Calculated properties

hexagonal Al3Ge (aluminum germanide) (P63/mmc) / PBE / cell volume per atom 17.3 Å³ per atom
tetragonal TeSe2 (P43212), neutral Te vacancy defect (v(Te)), 24-atom simulation cell, Se-rich chemical potentials / PET-MAD-S 1.6+D3(BJ) (machine-learned potential) / E_form 0.86 eV
trigonal Y3Lu2AlO9 (yttrium lutetium aluminum oxide) (P31m) / r²SCAN / cell volume per atom 13.0 Å³ per atom
CoRu (R-3m), (11-20) surface, 7.7 Å film / PBEsol / work function Φ 4.53 eV
(11-20) trigonal SnGe2SeTe2 surface (P3m1), 4.2 Å thick film / PBE / valence band maximum below the vacuum level 4.77 eV
orthorhombic GeSe, 2D slab, 3 layers thick / r2SCAN+rVV10 (remark: doubtful) / energy of cleavage 0.47 J m⁻²
rhombohedral intermetallic FePd (R-3m), neutral Pd vacancy defect (v(Pd)), 32 atoms per supercell / PBE / average DOS within approximately ±0.4 eV of the Fermi level 1.014 states/eV per atom / near-EF spin polarization -65.16 % / total spin magnetic moment of the cell 50.64 μ_B / largest local magnetic moment (spin contribution) 2.943 μ_B
orthorhombic W2MoSi6 (tungsten molybdenum silicide) (C222) / r²SCAN (remark: doubtful: it includes the strain energy of another functional's geometry) / formation energy per atom -0.31 eV atom⁻¹